Simulation summary

Within HSE, Ge diffusing interstitially in beta-SiC (path: the lowest for long-range travel, charge +4) (remark: not checked against measurements) is found to have a lowest principal value of the saddle's elastic dipole less the ground state's orientation average (positive if it expands the crystal) of -4.8 eV, a middle principal value of the saddle's elastic dipole less the ground state's orientation average (positive if it expands the crystal) of 6.6 eV and a highest principal value of the saddle's elastic dipole less the ground state's orientation average (positive if it expands the crystal) of 13.0 eV. Al diffusing interstitially in α-quartz SiO2 (P3221) (path: the lowest for long-range travel along one line, charge +3) was studied in HSE (remark: a rival form or path lies close; not checked against measurements), where its lowest principal value of the saddle's elastic dipole less the ground state's orientation average (positive if it expands the crystal) equals -5.7 eV, its middle principal value of the saddle's elastic dipole less the ground state's orientation average (positive if it expands the crystal) equals -2.1 eV and its highest principal value of the saddle's elastic dipole less the ground state's orientation average (positive if it expands the crystal) equals 1.8 eV. Y migration by the vacancy mechanism in wurtzite AlN (P63mc) (path: the lowest for long-range travel within one plane, on Al's site, paired with a vacancy of Al, charge -3) was studied in HSE (remark: a rival form or path lies close; not checked against measurements), where its lowest principal value of the saddle's elastic dipole less the ground state's orientation average (positive if it expands the crystal) equals -15.5 eV, its middle principal value of the saddle's elastic dipole less the ground state's orientation average (positive if it expands the crystal) equals 0.8 eV and its highest principal value of the saddle's elastic dipole less the ground state's orientation average (positive if it expands the crystal) equals 11.6 eV. Within HSE, Cr diffusing interstitially in wurtzite ZnO (path: the lowest for long-range travel within one plane, charge +3) (remark: the supercell may bias an open shell's anisotropy; not checked against measurements) is found to have a lowest principal value of the saddle's elastic dipole less the ground state's orientation average (positive if it expands the crystal) of 1.7 eV, a middle principal value of the saddle's elastic dipole less the ground state's orientation average (positive if it expands the crystal) of 6.9 eV and a highest principal value of the saddle's elastic dipole less the ground state's orientation average (positive if it expands the crystal) of 9.4 eV. Within HSE, S migration by the interstitial mechanism in zinc-blende SiGe (F-43m) (an ordered alloy, path: the lowest for long-range travel, charge 0) (remark: a rival form or path lies close; not checked against measurements) is found to have a lowest principal value of the saddle's elastic dipole less the ground state's orientation average (positive if it expands the crystal) of -8.5 eV, a middle principal value of the saddle's elastic dipole less the ground state's orientation average (positive if it expands the crystal) of -2.4 eV and a highest principal value of the saddle's elastic dipole less the ground state's orientation average (positive if it expands the crystal) of 11.2 eV. Ta migration by the vacancy mechanism in Rh (Fm-3m) (path: the lowest for long-range travel, on Rh's site, paired with a vacancy of Rh) was studied in GGA-PBEsol (remark: a rival form or path lies close; this method missed its lab check), where its lowest principal value of the saddle's elastic dipole less the ground state's orientation average (positive if it expands the crystal) equals -1.8 eV, its middle principal value of the saddle's elastic dipole less the ground state's orientation average (positive if it expands the crystal) equals 2.9 eV and its highest principal value of the saddle's elastic dipole less the ground state's orientation average (positive if it expands the crystal) equals 14.5 eV. Within HSE, Cu diffusing interstitially in anatase TiO2 (I41/amd) (path: the lowest for long-range travel, charge +2) (remark: the supercell may bias an open shell's anisotropy; not checked against measurements) is found to have a lowest principal value of the saddle's elastic dipole less the ground state's orientation average (positive if it expands the crystal) of -5.7 eV, a middle principal value of the saddle's elastic dipole less the ground state's orientation average (positive if it expands the crystal) of 1.7 eV and a highest principal value of the saddle's elastic dipole less the ground state's orientation average (positive if it expands the crystal) of 7.3 eV. Within GGA-PBEsol, Mn diffusing interstitially in ferroelectric orthorhombic HfO2 (path: the lowest for long-range travel along one line, charge +3) (remark: depends on the cell's size; the supercell may bias an open shell's anisotropy; not checked against measurements) is found to have a lowest principal value of the saddle's elastic dipole less the ground state's orientation average (positive if it expands the crystal) of -8.1 eV, a middle principal value of the saddle's elastic dipole less the ground state's orientation average (positive if it expands the crystal) of 4.6 eV and a highest principal value of the saddle's elastic dipole less the ground state's orientation average (positive if it expands the crystal) of 32.2 eV. Within r²SCAN, Au diffusing interstitially in bixbyite In2O3 (path: the lowest for long-range travel, charge +3) (remark: not checked against measurements) is found to have a lowest principal value of the saddle's elastic dipole less the ground state's orientation average (positive if it expands the crystal) of -5.9 eV, a middle principal value of the saddle's elastic dipole less the ground state's orientation average (positive if it expands the crystal) of 2.5 eV and a highest principal value of the saddle's elastic dipole less the ground state's orientation average (positive if it expands the crystal) of 5.0 eV. In diffusing interstitially in alpha-Al2O3 (path: the lowest for long-range travel along one line, charge +1) was studied in HSE (remark: a rival form or path lies close; not checked against measurements), where its lowest principal value of the saddle's elastic dipole less the ground state's orientation average (positive if it expands the crystal) equals -12.9 eV, its middle principal value of the saddle's elastic dipole less the ground state's orientation average (positive if it expands the crystal) equals 4.3 eV and its highest principal value of the saddle's elastic dipole less the ground state's orientation average (positive if it expands the crystal) equals 22.6 eV. Within GGA-PBEsol, Mg diffusing interstitially in wurtzite GaN (path: the lowest for long-range travel, charge +2) (remark: a rival form or path lies close; not checked against measurements) is found to have a lowest principal value of the saddle's elastic dipole less the ground state's orientation average (positive if it expands the crystal) of 1.2 eV, a middle principal value of the saddle's elastic dipole less the ground state's orientation average (positive if it expands the crystal) of 8.7 eV and a highest principal value of the saddle's elastic dipole less the ground state's orientation average (positive if it expands the crystal) of 8.7 eV. Mg migration by the interstitial mechanism in β-Ga2O3 (C2/m) (path: the lowest for long-range travel along one line, charge +2) was studied in HSE (remark: a rival form or path lies close; not checked against measurements), where its lowest principal value of the saddle's elastic dipole less the ground state's orientation average (positive if it expands the crystal) equals -6.3 eV, its middle principal value of the saddle's elastic dipole less the ground state's orientation average (positive if it expands the crystal) equals -2.8 eV and its highest principal value of the saddle's elastic dipole less the ground state's orientation average (positive if it expands the crystal) equals 0.0 eV.